{"compound": "amorphous oxide of Ga and Zn in the atomic ratio 1:1", "system": "Ga atom (bonded to 5 O; 3.75 Å from the defect) at an O vacancy with one H 2.5 Å away (charge -1; as H on metal; the missing O was bonded to 1 Ga and 2 Zn; the metals nearest to the vacant site are Ga at 1.6 Å, Zn at 1.7 Å, Zn at 2.2 Å, Ga at 2.9 Å and Ga at 3.3 Å)", "method": "LAK on r2SCAN geometries", "remark": "such values missed their lab check; a learned potential made the glass; metals trap two of the electrons", "nuclear quadrupole coupling constant C_Q of ⁷¹Ga [MHz]": -20.0}
{"compound": "amorphous oxide of Ga and Zn in the atomic ratio 5:1", "system": "Ga atom (bonded to 4 O at 1.80 to 1.89 Å), defect-free quenched configuration #6", "method": "LAK on r2SCAN geometries", "remark": "such values missed their lab check; a learned potential made the glass; the sign means little, as η is near 1", "nuclear quadrupole coupling constant C_Q of ⁷¹Ga [MHz]": -15.4}
{"compound": "Ga2O3 in the amorphous phase", "system": "Ga atom (bonded to 5 O; 3.62 Å from the defect) at an O vacancy with one H 3.0 Å away (charge -1; as H on metal; the missing O was bonded to 3 Ga; the metals nearest to the vacant site are Ga at 1.0 Å, Ga at 1.8 Å, Ga at 2.5 Å, Ga at 3.0 Å and Ga at 3.2 Å)", "method": "r2SCAN", "remark": "such values missed their lab check; a learned potential made the glass; metals trap two of the electrons; includes a lasting rearrangement of the glass; the sign means little, as η is near 1", "nuclear quadrupole coupling constant C_Q of ⁷¹Ga [MHz]": 12.4, "η (EFG)": 0.92}